Computed values

Eu2Pa2O7 (Fd-3m), (110) surface by DFT-r2SCAN => work function 2.45 eV
La2 N1 Se1(001) (P4/nmm, No. 129) by DFT-r2SCAN => work function 1.27 eV
In1 Os2 Ta1(331) (Fm-3m, No. 225) by DFT-r2SCAN => work function 4.12 eV
TiIr (Cmcm), (111) surface by DFT-r2SCAN => work function 4.22 eV
Fe1 Hf1 Si2(110) (Pbam, No. 55) by DFT-r2SCAN => work function 3.96 eV
CaPrGe3 (Cmcm), (111) surface by DFT-r2SCAN => work function 3.53 eV
Zr2AlN MAX phase(10-10) by r2SCAN+rVV10 => work function 3.72 eV
BaIr2P2 (C2/c), (10-1) surface by DFT-r2SCAN => work function 2.58 eV
B35 CoSn(0001) by DFT-r2SCAN => work function 4.57 eV
N2 Sc2 Zr1(10-12) (P-3m1, No. 164) by r2SCAN+rVV10 => work function 2.70 eV
Ca1 O5 Sc3(012) (Cmcm, No. 63) by DFT-r2SCAN => work function 3.68 eV
Cu8 In1 Sn1 Y2(112) (P-4m2, No. 115) by DFT-r2SCAN => work function 4.19 eV